DFT results

Crystal & Symmetry & System & Functional & Result \\
\hline
FePd4 & I4/m & - & r2SCAN meta-GGA & shear modulus μ 54 GPa; tensile modulus 147 GPa \\
A15 AuTi$_{3}$ & - & (221) slab & DFT (PBEsol) & E$_{surf}$ 2.43 J/m2 \\
TeS$_{2}$ (tellurium disulfide) & R$\bar{3}$m, #166 & - & r2SCAN+rVV10 & E$_{exfol}$ 18.2 meV/Å² \\
Pt$_{2}$MgSi$_{2}$ & P2$_{1}$/m, #11 & - & r2SCAN meta-GGA & calculated density 8.91 g/cm^3; energy above the lowest-energy combination of other phases 116 meV/atom; cohesive energy per atom 5.14 eV atom⁻¹; total density of states (TDOS) at E$_{F}$ 0.30 per eV per atom \\
Cu2HgGeSe2S2 & C2 & - & r2SCAN+rVV10 & volume 21.2 Å3/atom \\
Bi$_{2}$CaO$_{4}$ & C2/m, #12 & - & r2SCAN+rVV10 & magnetic moment 0.00 μB/atom \\
ZrMn6Sn6 & P6/mmm & - & r2SCAN meta-GGA & B$_{0}$ 69 GPa \\
Mn$_{6}$LaGe$_{6}$ & Cmmm, #65 & - & r2SCAN meta-GGA & calculated bandgap energy 0.00 eV \\
Pd$_{5}$La & P6/mmm, #191 & - & r2SCAN meta-GGA & calculated density 10.08 g/cm^3; energy above the lowest-energy combination of other phases -36 meV/atom; cohesive energy per atom 4.67 eV atom⁻¹; total density of states (TDOS) at E$_{F}$ 0.99 per eV per atom \\
BiNaRb$_{2}$F$_{6}$ & Fm$\bar{3}$m, #225 & - & r2SCAN meta-GGA & B$_{0}$ 39 GPa \\
orthorhombic yttrium trifluoride & Pnma, #62 & - & HSE06 hybrid DFT & calculated minimum vertical gap between the valence and conduction bands 10.26 eV \\
Bi$_{2}$SrO$_{6}$ & P$\bar{3}$1m, #162 & (0001) slab & r2SCAN meta-GGA & E$_{surf}$ 0.74 J/m2 \\